1. VCoNi2Si5 (space group Imm2), (100) surface, 7.6 Å film: DFT (PBEsol) work function 4.77 eV
2. trigonal HgPSb (space group P3m1, #156), S replacing P, 1 out of 24: BLYP density of states within about 0.4 eV of the Fermi level 0.302 states/eV per atom
3. Ga5NAs4 (space group Imm2), neutral Ga vacancy (next to 2 N), 30-atom cell, from the pure elements: DFT-LDA (remark: doubtful: it includes the strain energy of another functional's geometry) formation energy 2.44 eV
4. rhombohedral Ta3W (0001) (space group R-3m, #166), 5.6 Å thick: DFT (r2SCAN) density of states within about 0.2 eV of the Fermi level 0.977 states/eV per atom